First-principles data

Calculations on AgCu$_{2}$TaS$_{4}$ (silver copper tantalum sulfide) [I$\bar{4}$2m] with r2SCAN meta-GGA yield a shear modulus of 18.4 GPa, a Young's modulus of 51.0 GPa, a Poisson ratio of 0.39, a density of 5.61 g/cm³, a hydrostatic bulk modulus of 75.3 GPa and a universal anisotropy index of 0.20. Calculations on NaLaMgWO$_{6}$ [C2/m] with r2SCAN meta-GGA yield an electron mass (along b) of 1.1 m_e and an electron mass (along a) of 1.2 m_e. Calculations on ScAg4In [P6/mmm] with r2SCAN meta-GGA yield a reflectance (450 nm) of 48 %, a reflectance (550 nm) of 40 %, a reflectance (633 nm) of 63 % and a reflectance (650 nm) of 66 %. With r2SCAN meta-GGA, we obtain for the La-Pt-In compound La$_{2}$Pt$_{4}$In$_{5}$ [Fmmm] a resistivity times mean free path along worst axis of 34.2 ×10⁻¹⁶ Ω m².